Simulation summary

formula & space group & system & observed & functional & remark & result \\
\hline
trigonal In6N2P3As & P3m1 & - & - & DFT-r2SCAN & - & cell length a 3.982 Å; unit cell dimension c 19.73 Å; density ρ 5.423 g cm⁻³; ⟨d_NN⟩ 2.367 Å \\
rhombohedral Al2Ga5InAs8 & R3m & - & - & DFT-r2SCAN & - & cell length a 4.047 Å; unit cell dimension c 79.46 Å; density ρ 4.936 g cm⁻³; ⟨d_NN⟩ 2.463 Å \\
Pb4Sn2SeTe5 & P3m1 & - & - & DFT-r2SCAN & - & cell length a 4.539 Å; unit cell dimension c 22.25 Å; density ρ 7.460 g cm⁻³; ⟨d_NN⟩ 3.185 Å \\
Ba2AuO2Cl & R-3m & - & - & DFT-HSE06 & - & cell length a 4.300 Å; unit cell dimension c 29.31 Å; density ρ 5.722 g cm⁻³; ⟨d_NN⟩ 2.412 Å; Au–neighbour distance averaged over the 2 closest atoms 1.999 Å \\
rhombohedral YKSe2 & R3m & - & - & DFT-r2SCAN & - & cell length a 4.175 Å; unit cell dimension c 23.32 Å; density ρ 4.046 g cm⁻³; ⟨d_NN⟩ 2.987 Å \\
tetragonal IrMo & P4/mmm & - & - & DFT-r2SCAN & - & cell length a 2.753 Å; unit cell dimension c 3.907 Å; density ρ 16.16 g cm⁻³; ⟨d_NN⟩ 2.753 Å \\
orthorhombic TiZrHf2O8 & Cmm2 & - & - & DFT-r2SCAN & - & cell length a 6.754 Å; unit-cell parameter b 6.776 Å; unit cell dimension c 6.336 Å; density ρ 7.147 g cm⁻³; ⟨d_NN⟩ 2.021 Å \\
tetragonal AlInPd2 & P4/mmm & - & - & DFT-r2SCAN & - & cell length a 3.070 Å; unit cell dimension c 6.722 Å; density ρ 9.297 g cm⁻³; ⟨d_NN⟩ 2.684 Å \\
cubic WGe & P2_13 & - & - & DFT-PBEsol & - & cell length a 4.951 Å; density ρ 14.03 g cm⁻³; ⟨d_NN⟩ 2.487 Å; shortest Ge–neighbor distance in the first coordination shell 2.487 Å; maximum distance from Ge to its first-shell neighbors 3.057 Å \\
monoclinic Fe2Y2CSi2 & C2/m & 1.5 GPa & - & DFT-r2SCAN & - & cell length a 10.49 Å; unit-cell parameter b 3.902 Å; unit cell dimension c 6.709 Å; density ρ 5.609 g cm⁻³; ⟨d_NN⟩ 2.135 Å \\
trigonal Mg2SeTe & P3m1 & -0.5% (0001) biaxial strain & - & DFT-r2SCAN & - & cell length a 4.369 Å; unit cell dimension c 7.166 Å; density ρ 3.577 g cm⁻³; ⟨d_NN⟩ 2.627 Å; shortest Te–neighbor distance in the first coordination shell 2.739 Å; maximum distance from Te to its first-shell neighbors 2.800 Å \\
orthorhombic Ga3AsSb2 & Pmm2 & - & - & DFT-r2SCAN & - & cell length a 4.234 Å; unit-cell parameter b 12.70 Å; unit cell dimension c 5.961 Å; density ρ 5.466 g cm⁻³; ⟨d_NN⟩ 2.548 Å \\
trigonal TiCrSi3C5 & P3m1 & -0.5% (0001) biaxial strain & - & DFT-r2SCAN & - & cell length a 3.123 Å; unit cell dimension c 13.04 Å; density ρ 3.681 g cm⁻³; ⟨d_NN⟩ 1.905 Å; shortest Ti–neighbor distance in the first coordination shell 1.980 Å; maximum distance from Ti to its first-shell neighbors 2.095 Å \\
Ca2STe & R-3m & - & - & DFT-r2SCAN & - & cell length a 4.262 Å; unit cell dimension c 21.07 Å; density ρ 3.603 g cm⁻³; ⟨d_NN⟩ 2.976 Å \\
monoclinic CdCl3 & C2 & - & - & DFT-PBEsol & doubtful & cell length a 11.89 Å; unit-cell parameter b 6.100 Å; unit cell dimension c 8.605 Å; conventional-cell β 125.0 deg \\
trigonal Li2SnF6 (lithium hexafluorostannate) & P-31m & - & a = 4.95, c = 4.56 Å (α, Li2ZrF6 type, low-temperature phase) & DFT-r2SCAN & - & cell length a 4.924 Å; unit cell dimension c 4.554 Å; density ρ 4.282 g cm⁻³; ⟨d_NN⟩ 1.985 Å \\